First-principles data

NiMn2O6 [P-31m]; r2SCAN; calculated energy gap Eg in the insulating spin channel: 1.84 eV
K3Mn2O8 [R-3m]; r2SCAN; calculated energy gap Eg in the insulating spin channel: 2.56 eV